First-principles data

amorphous InGaZnO4 of low density (5.53 g/cm³), O atom (neighbours Ga at 1.84 Å (which has 4 O), Ga at 1.87 Å (4 O), Zn at 2.00 Å (4 O); 2.7 Å from the defect) at an O vacancy holding one H (charge -1; as H on metal; the missing O was bonded to 1 In, 1 Ga and 1 Zn; nearest metals Zn at 1.8 Å, In at 2.4 Å, Ga at 2.8 Å, In at 2.9 Å and Zn at 3.0 Å)
functional: LAK ΔSCF on r²SCAN geometries
remark: not checked against measurements; a learned potential made the glass; metals trap two of the electrons, and in HSE06 such forms are almost never as stable as charge +1; includes a lasting rearrangement of the glass; without the cell's charged background, about 0.2 eV higher per unit of positive charge
O 1s core-level binding energy shift relative to the O average in the defect-free film: 0.92 eV

elementary step NH3* → NH2* + H* on EtCp-covered Ru(0001) (1.9 EtCp nm⁻²), A = 1.59 nm²
functional: harmonic transition-state theory on r²SCAN+rVV10//rev-vdW-DF2
remark: the same calculation in rev-vdW-DF2 missed its lab check on clean surfaces' barriers
log10 of the forward rate coefficient in s⁻¹ at 200 °C: 2.8
log10 of the forward rate coefficient in s⁻¹ at 300 °C: 4.6
log10 of the forward rate coefficient in s⁻¹ at 400 °C: 5.9
log₁₀(k_−1/s⁻¹), reverse step, per site with θ = 1 for each reacting adsorbate, T = 300 °C: 0.7
log10(reaction probability per collision from the gas) at 300 °C, site blocking by the layer ignored: -3.9

methylated amorphous SiO2 as a model for SiOCH, with 2.8 Si–CH3 nm⁻² and 1.4 OH nm⁻², reaction O-H* + SiH3Cl → O-SiH3* + HCl, supercell area of 1.45 nm²
functional: ωB97M-V//r²SCAN+rVV10
remark: r2SCAN+rVV10 missed its lab check on barriers; one patch of a glass that a learned potential made; the slab may have a lower form
transition-state energy relative to the adsorbed state: 1.05 eV
transition-state level, with the zero of energy at the separated reactants: 0.58 eV

LaF3 (bulk) (space group P-3c1), etch reaction LaF3(s) + HI(g) → LaF2I(g) + HF(g)
functional: r²SCAN+rVV10
energy change of the overall reaction per etched atom: 4.54 eV

amorphous HfO2 with 6.7 OH per nm², reaction O-H* + Hf(NMe2)4 → O-Hf(NMe2)3* + HNMe2 (Hf(NMe2)4 = tetrakis(dimethylamido)hafnium) at a full inhibitor layer of ethanethiol (bound by EtSH + OH* → C2H5S* + H2O; 3.3 per nm²), less one molecule per cell,, 1.19 nm² cell
functional: r²SCAN+rVV10
remark: not checked against measurements; an unconfirmed saddle; one patch of a glass that a learned potential made
transition-state level, with the zero of energy at the separated reactants: -1.35 eV
inhibitor-induced shift in transition-state energy (inhibited minus uninhibited surface, each at its best site): 0.70 eV

HCOO* → HCO* + O* on Cu(111)
functional: optB88-vdW//rev-vdW-DF2
remark: not checked against measurements
energy of reaction with all species adsorbed separately: 1.80 eV

cubic strontium titanate, As-on-Ti substitution
functional: HSE06
remark: this charge state isn't settled
minimum As–O interatomic distance in charge state +1: 1.85 angstrom
off-center displacement of As (charge state +1): 0.00 angstrom
minimum As–O interatomic distance in charge state -1: 1.84 angstrom
off-center displacement of As (charge state -1): 0.25 angstrom

F on O's site in amorphous In-Ga-Zn oxide (In:Ga:Zn = 3:1:2), at an O site originally bonded to Ga at 1.90 Å, In at 2.04 Å, In at 2.20 Å
functional: r2SCAN
remark: a learned potential made the glass; not checked against measurements; one site in one model; in a larger cell the conduction band may take its electrons
(−1/+1) CTL below the CBM: -1.08 eV

surface step NH3* + Cl* → NH2* + HCl* on the (211) face of rhodium
functional: harmonic transition-state theory on rev-vdW-DF2
remark: this method missed its lab check on barriers; only an estimate, as no saddle converged; a reactant or product has no intact minimum
log10 k_fwd (s⁻¹ per site, unit coverages) at 200 °C: -6.0
log10 k_fwd (s⁻¹ per site, unit coverages) at 300 °C: -2.9
log10 k_fwd (s⁻¹ per site, unit coverages) at 400 °C: -0.7

NH-terminated TiN(111) (a full NH monolayer on the sites of the next N layer), reaction N-H* + MoCl5 → N-MoCl4* + HCl, supercell area of 0.93 nm²
functional: r²SCAN+rVV10
remark: not checked against measurements
energy of the adsorbed products relative to the separated reactants: -1.13 eV
overall reaction energy, separated reactants to separated products: -0.69 eV
ΔE_rxn (separated reactants → separated products, surface annealed): -2.08 eV
energy required to desorb the gaseous product: 0.44 eV

a-Si3N4 slab terminated by NH2 (4.3 nm⁻²) and NH (4.3 nm⁻²), reaction [C5H7O2]* + Mo(NtBu)2(NMe2)2 → NMe2* + [C5H7O2]Mo(NtBu)2(NMe2) (Mo(NtBu)2(NMe2)2 = bis(tert-butylimido)bis(dimethylamido)molybdenum) at a full inhibitor layer of acetylacetone (enol) (bound by Hacac + NH2* → C5H7O2* + NH3; 3.4 per nm²), less one molecule per cell,, 1.16 nm² supercell, gas pressure 10 Pa
functional: transition-state theory on optB88-vdW//r²SCAN+rVV10
remark: not checked against measurements; crowded by its periodic images; from a constrained structure, not a true saddle; its edge-sharing tetrahedra may be unusually reactive; one patch of a glass that a learned potential made; the slab has a lower form; with estimated vibrations
log10 of the surface reaction rate constant relative to the adsorbed state, k in s⁻¹, T = 250 °C: -32.1

a (110) superlattice of rock-salt MgO and BeO, 2 and 1 cation planes in turn, stress-free, space group P21/m, pseudocubic axes a ≤ b
functional: PBEsol
remark: not checked against measurements
lattice constant a: 4.106 angstrom
b-axis length: 4.106 angstrom
lattice constant c: 4.331 angstrom
cell volume per formula unit: 18.20 Å3
maximum absolute deviation of the lattice angles α, β, γ from 90°: 2.5 °